Calculated properties

We ran HSE06-D3(BJ)//r²SCAN+rVV10 on the ligand transfer F* + TiCl4 → Cl* + TiFCl3, which hands Cl to a top La atom (originally bonded to 9 F; already with 2 Cl in place of as many F) on (0001) facet of LaF3 (simulation cell with a 1.33 nm² cross-section parallel to the surface) (remark: not checked against measurements; other bonds change too) and found that its energy of reaction between the separated reactants and the separated products is -0.35 eV, its reaction energy from the separated reactants to the adsorbed products, before desorption is -1.82 eV and its product desorption energy is 1.48 eV.